First-principles data

PBEsol predicts that ordered Ta0.8Nb0.2Ir (P4/mmm, tetragonal) has a formation energy of -0.58 eV atom⁻¹.

PBEsol predicts that potassium at the cesium position in CsCaAt3 (P6_3/mmc, hexagonal) (1 out of 6) (remark: doubtful: a reported test of magnetic order or of stability may not show what is said of it) has a substitution energy of 0.55 eV.

PBEsol+DMFT gives bromine at the tellurium position (site 6 of 7) in Mo3VSeTe7 (P3m1, trigonal) (1 out of 21) a max. long-lived d moment (PM state) of 0.870 μ_B and a largest instantaneous d-shell moment m_inst of 2.079 μ_B.

HSE06 predicts that Sc4PtAu2Zn (R-3m, rhombohedral) has a DOS within ~0.2 eV of E_F of 0.462 states/eV per atom.

r2SCAN gives neutral nickel on the molybdenum site in MoNi7 (Fm-3m, cubic) (32-atom simulation cell) an average displacement of first-nearest-neighbor atoms away from the defect site of -0.018 Å and a maximum displacement of a host atom from its unrelaxed position of 0.018 Å.

PBEsol predicts that the (11-20) surface of CoNiCu4 (R-3m) (5.7 Å film) has a surface energy per unit area of 1.48 J m⁻².

HSE06 predicts that PbGe4S2Te3 (Cm, monoclinic) has a calculated energy band gap of 0.77 eV.

LDA gives AlGa3O4 (C2) (remark: doubtful: it includes the strain energy of another functional's geometry) an excess enthalpy over a mechanical mixture of Immm GaO and Immm AlO of -24.71 meV/atom.

r2SCAN+rVV10 predicts that a two-dimensional structure of ordered SnS0.5Se1.5 (R-3m, rhombohedral) (1L nanosheet) has an ionization potential (IP) of 6.46 eV.

HSE06 predicts that silicon at the germanium position in PdNiGe (P4/nmm, tetragonal) (1 out of 8) has a substitution energy of -0.57 eV.

r2SCAN predicts that ScZrCu4Ga2 (P-6m2, hexagonal) has a calculated energy band gap of 0.00 eV.

PBEsol gives CoNiSi2 (Pmc2_1, orthorhombic) a DOS within ~0.2 eV of E_F of 0.337 states/eV per atom.

HSE06 gives the (111) facet of L12 TiIr3 (film thickness 8.9 Å) a work function φ of 4.92 eV.

r2SCAN+SOC gives Lu substituting for Sc in Sc2NO (R-3m) (1 in 26) a DOS within ~0.4 eV of E_F of 0.258 states/eV per atom.

PBEsol gives Ge3PO4F3 (P1, triclinic) an incompressibility of 10 GPa.

HSE06 gives indium at the gold position in Sr2Au2Bi (P4/mbm, tetragonal) (1 out of 12) (remark: doubtful: it includes the strain energy of another functional's geometry) a substitution energy of 0.62 eV.